Computed values

formula & symmetry & system & functional & remark & result \\
\hline
In3Te & P4/mmm & (110) surface, 13.9 Å film & r²SCAN & - & work function Φ 4.09 eV \\
φ-AgIn2 & - & - & r²SCAN+D3(BJ) & - & mean density of states in a window of roughly ±0.4 eV centred on E_F 0.370 states/eV per atom \\
Mg4SrZn & Pmma & cadmium incorporated on the magnesium sublattice (next to 6 Mg, 4 Sr and 2 Zn), 1/16 substitution & vdW-DF-cx & doubtful: it includes the strain energy of another functional's geometry & ΔE_sub -0.26 eV \\
O3PdRa & P63mc & neutral palladium vacancy defect, 30-atom simulation cell & PBEsol+SOC & doubtful: the moment doesn't fit the electron count, so bands are partly filled on this k-mesh & M_tot per cell 3.871 μB; maximum local spin moment 0.430 μB; magnitude of the largest atomic orbital magnetic moment 0.042 μB \\
Ta2W3 (110) surface & P4/mmm & film thickness 9.0 Å & HSE06 & doubtful: it includes the strain energy of another functional's geometry & surface energy γ 3.33 J/m² \\
As4Cd2Ge & Pnma & manganese incorporated on the arsenic sublattice (4-fold site), 1/16 substitution & optPBE-vdW & doubtful: the moment doesn't fit the electron count, so bands are partly filled on this k-mesh & M_tot per cell 4.443 μB; maximum local spin moment 3.766 μB \\
ordered GaP0.875As0.125 & Fmm2 & neutral arsenic on the gallium site (site 4 of 4), vs. pure elements, 32 atoms/cell & HSE06 & doubtful: it includes the strain energy of another functional's geometry & energy of formation 2.98 eV \\
At2Cd & P-3m1 & - & HSE06+D3 & - & calculated minimum direct energy gap 2.386 eV \\